At the r2SCAN meta-GGA level, N at the Σ5 (001) twist grain boundary in fcc Cu (one solute atom per 0.64 nm²) (remark: not checked against measurements) shows a free-surface segregation energy from an interstitial site in bulk Cu (negative if bound) (solute at its most stable site on either fracture surface) of -1.63 eV.